[r2SCAN] amorphous 1:3:6 indium-gallium-zinc oxide, Zn atom (neighbours O at 1.98, 2.02 and 2.03 Å; H at 1.69 Å; nearest metal Zn at 2.86 Å; 1.69 Å from the defect) at an O vacancy holding one H (charge -1; as H on metal; the missing O was bonded to 1 Ga and 3 Zn; nearest metals Zn at 1.5 Å, Ga at 1.7 Å, Zn at 2.0 Å, Zn at 2.3 Å and Ga at 3.5 Å) (remark: such values missed their lab check; a learned potential made the glass; metals trap two of the electrons, and in HSE06 such forms are almost never as stable as charge +1): ⁶⁷Zn quadrupole coupling constant (C_Q) = 27.0 MHz, electric field gradient asymmetry parameter = 0.31
[LAK on r2SCAN geometries] amorphous GaZnO_x (Ga/Zn = 2/1), Zn atom (bonded to 4 O; 3.33 Å from the defect) at an O vacancy holding one H (charge +1; as H on metal; the missing O was bonded to 3 Ga; nearest metals Ga at 1.8 Å, Ga at 1.9 Å, Ga at 2.9 Å, Ga at 3.5 Å and Zn at 3.5 Å) (remark: such values missed their lab check; a learned potential made the glass): ⁶⁷Zn quadrupole coupling constant (C_Q) = 23.6 MHz
[HSE06 on r2SCAN geometries] amorphous 5:1:3 indium-gallium-zinc oxide, Zn atom (bonded to 4 O; 3.93 Å from the defect) at an O vacancy (charge 0; the missing O was bonded to 1 In, 1 Ga and 1 Zn; nearest metals Ga at 1.4 Å, Zn at 1.6 Å, In at 2.1 Å, Zn at 3.3 Å and Zn at 3.4 Å) (remark: such values missed their lab check; a learned potential made the glass): ⁶⁷Zn quadrupole coupling constant (C_Q) = -23.5 MHz
[r2SCAN] amorphous GaZnO_x (Ga/Zn = 1/1), Zn atom (bonded to 4 O; 2.45 Å from the defect) at interstitial H (charge -1; as a hydroxyl; nearest metals Zn at 2.4 Å, Ga at 2.4 Å, Zn at 2.4 Å, Zn at 2.6 Å and Ga at 3.2 Å) (remark: such values missed their lab check; a learned potential made the glass; metals trap two of the electrons; includes a lasting rearrangement of the glass): ⁶⁷Zn quadrupole coupling constant (C_Q) = -22.4 MHz, electric field gradient asymmetry parameter = 0.70
[LAK on r2SCAN geometries] amorphous GaZnO_x (Ga/Zn = 1/5), Zn atom (bonded to 4 O; 3.24 Å from the defect) at an O vacancy (charge +2; the missing O was bonded to 2 Ga and 1 Zn; nearest metals Zn at 2.3 Å, Ga at 2.9 Å, Ga at 2.9 Å, Zn at 3.0 Å and Zn at 3.2 Å) (remark: such values missed their lab check; a learned potential made the glass; includes a lasting rearrangement of the glass; the sign means little, as η is near 1): ⁶⁷Zn quadrupole coupling constant (C_Q) = 31.6 MHz
[r2SCAN with semicore states] amorphous In-Ga-Zn oxide (In:Ga:Zn = 1:2:1), Zn atom (bonded to 4 O at 1.93 to 2.02 Å), defect-free, quenched sample 6 (remark: such values missed their lab check; a learned potential made the glass): ⁶⁷Zn quadrupole coupling constant (C_Q) = -14.5 MHz
[LAK on r2SCAN geometries] amorphous InZnO_x (In/Zn = 1/2), Zn atom (bonded to 5 O; to 4 O without the defect; 2.56 Å from the defect) at interstitial H (charge +1; as a hydroxyl; nearest metals Zn at 2.4 Å, Zn at 2.5 Å, Zn at 2.6 Å, Zn at 2.7 Å and In at 2.7 Å) (remark: such values missed their lab check; a learned potential made the glass; the sign means little, as η is near 1): ⁶⁷Zn quadrupole coupling constant (C_Q) = -12.3 MHz
[LAK on r2SCAN geometries] amorphous 1:3:2 indium-gallium-zinc oxide, Zn atom (bonded to 4 O; 2.85 Å from the defect) at an O vacancy holding two H (charge +2; as one H on metal and a hydroxyl; the missing O was bonded to 1 Ga and 3 Zn; nearest metals Zn at 1.8 Å, Zn at 1.9 Å, Ga at 2.2 Å, Zn at 2.9 Å and Ga at 3.3 Å) (remark: such values missed their lab check; a learned potential made the glass): ⁶⁷Zn quadrupole coupling constant (C_Q) = 35.6 MHz